Simulation summary

compound	space group	system	measured	theory	result
Ti$_2$O$_3$	Ia$\bar{3}$	double counting: following, bands: r2scan, kelvin: 600	Ti2O3 (phase not stated): band gap 0.2 eV (semiconducting phase below 390 K)	r2SCAN+DMFT at 600 K, paramagnetic	DMFT gap in the paramagnetic phase 0.0 eV; largest long-lived local moment along one axis in paramagnetic DMFT 0.82 μB; largest instantaneous local magnetic moment along one axis from DMFT 1.33 μB
V$_3$Cr$_2$GaSn$_2$	I4/m	double counting: fixed, bands: pbesol, kelvin: 600	-	PBEsol+DMFT at 600 K with a fixed double counting, paramagnetic	DMFT gap in the paramagnetic phase 0.0 eV; largest long-lived local moment along one axis in paramagnetic DMFT 2.76 μB; largest instantaneous local magnetic moment along one axis from DMFT 3.30 μB
Ti$_4$Mn$_2$N	Fd$\bar{3}$m	double counting: fixed, bands: r2scan, kelvin: 600	-	r2SCAN+DMFT at 600 K with a fixed double counting, paramagnetic	DMFT gap in the paramagnetic phase 0.0 eV; DMFT mass enhancement 1.29; DMFT Sommerfeld coefficient per mole of formula units 21.6 mJ/(mol K²); largest long-lived local moment along one axis in paramagnetic DMFT 0.44 μB; largest instantaneous local magnetic moment along one axis from DMFT 2.09 μB
FeRu	P63/mmc	double counting: fixed, bands: r2scan, kelvin: 600	-	r2SCAN+DMFT at 600 K with a fixed double counting, paramagnetic	DMFT gap in the paramagnetic phase 0.0 eV; largest long-lived local moment along one axis in paramagnetic DMFT 0.90 μB; largest instantaneous local magnetic moment along one axis from DMFT 2.13 μB
TiNb2Fe6Sn3	Immm	double counting: fixed, bands: pbesol, kelvin: 600	-	PBEsol+DMFT at 600 K with a fixed double counting, paramagnetic	DMFT gap in the paramagnetic phase 0.0 eV; DMFT mass enhancement 2.40; DMFT Sommerfeld coefficient per mole of formula units 86.8 mJ/(mol K²); largest long-lived local moment along one axis in paramagnetic DMFT 0.70 μB; largest instantaneous local magnetic moment along one axis from DMFT 1.85 μB
ScTiCoPd$_5$	P4/mmm	double counting: fixed, bands: r2scan, kelvin: 600	-	r2SCAN+DMFT at 600 K with a fixed double counting, paramagnetic	DMFT gap in the paramagnetic phase 0.0 eV
Co3Ge	Immm	double counting: fixed, bands: r2scan, kelvin: 600	-	r2SCAN+DMFT at 600 K with a fixed double counting, paramagnetic	DMFT gap in the paramagnetic phase 0.0 eV; largest long-lived local moment along one axis in paramagnetic DMFT 0.77 μB; largest instantaneous local magnetic moment along one axis from DMFT 1.54 μB
NbVN2	P63/mmc	j: 0.32, double counting: fixed, bands: pbesol, kelvin: 600	-	PBEsol+DMFT at 600 K with J = 0.32 eV and a fixed double counting, paramagnetic	DMFT gap in the paramagnetic phase 0.0 eV; DMFT mass enhancement 1.44; DMFT Sommerfeld coefficient per mole of formula units 7.5 mJ/(mol K²); largest long-lived local moment along one axis in paramagnetic DMFT 0.40 μB; largest instantaneous local magnetic moment along one axis from DMFT 1.69 μB
Fe$_4$CoAl$_5$	P4/m	double counting: fixed, bands: pbesol, kelvin: 600	-	PBEsol+DMFT at 600 K with a fixed double counting, paramagnetic	DMFT gap in the paramagnetic phase 0.0 eV; DMFT mass enhancement 2.80; DMFT Sommerfeld coefficient per mole of formula units 66.9 mJ/(mol K²); largest long-lived local moment along one axis in paramagnetic DMFT 1.06 μB; largest instantaneous local magnetic moment along one axis from DMFT 1.90 μB
Nb$_2$Fe$_3$Zn	P6$_3$/mmc	double counting: fixed, bands: r2scan, kelvin: 600	-	r2SCAN+DMFT at 600 K with a fixed double counting, paramagnetic	DMFT gap in the paramagnetic phase 0.0 eV; largest long-lived local moment along one axis in paramagnetic DMFT 1.00 μB; largest instantaneous local magnetic moment along one axis from DMFT 1.99 μB
Zr$_9$CoPd$_8$CuPb$_9$	I$\bar{4}$m2	double counting: fixed, bands: r2scan, kelvin: 300	-	r2SCAN+DMFT at 300 K with a fixed double counting, paramagnetic	DMFT gap in the paramagnetic phase 0.0 eV; largest long-lived local moment along one axis in paramagnetic DMFT 0.80 μB; largest instantaneous local magnetic moment along one axis from DMFT 1.45 μB
ZrMnFe	Cmcm	double counting: fixed, kelvin: 600	-	PBEsol+DMFT at 600 K with a fixed double counting, paramagnetic	DMFT gap in the paramagnetic phase 0.0 eV; DMFT mass enhancement 2.50; DMFT Sommerfeld coefficient per mole of formula units 37.4 mJ/(mol K²); long-time local moment from DMFT 1.60 μB; equal-time local moment from DMFT 2.57 μB
V$_3$SiC$_2$	P6$_3$/mmc	-	-	PBEsol+DMFT at 600 K with a fixed double counting, paramagnetic	DMFT gap in the paramagnetic phase 0.0 eV; DMFT mass enhancement 1.22; DMFT Sommerfeld coefficient per mole of formula units 12.9 mJ/(mol K²); largest instantaneous local magnetic moment along one axis from DMFT 1.78 μB; largest long-lived local moment along one axis in paramagnetic DMFT 0.22 μB
Nb$_{12}$CrGa$_5$C$_6$	P$\bar{6}$2m	-	-	r2SCAN+DMFT at 600 K with a fixed double counting, paramagnetic	DMFT gap in the paramagnetic phase 0.0 eV; equal-time local moment from DMFT 3.88 μB; long-time local moment from DMFT 3.65 μB
Mg$_3$Ti$_2$VN$_6$	C2/m	double counting: fixed, bands: pbesol, kelvin: 600	-	PBEsol+DMFT at 600 K with a fixed double counting, paramagnetic	DMFT gap in the paramagnetic phase 0.0 eV; DMFT mass enhancement 1.87; DMFT Sommerfeld coefficient per mole of formula units 26.3 mJ/(mol K²); largest long-lived local moment along one axis in paramagnetic DMFT 0.73 μB; largest instantaneous local magnetic moment along one axis from DMFT 1.69 μB
Ti$_7$Mn$_8$AlH$_2$	P4/mmm	double counting: fixed, bands: r2scan, kelvin: 600	-	r2SCAN+DMFT at 600 K with a fixed double counting, paramagnetic	DMFT gap in the paramagnetic phase 0.0 eV; largest long-lived local moment along one axis in paramagnetic DMFT 1.19 μB; largest instantaneous local magnetic moment along one axis from DMFT 2.23 μB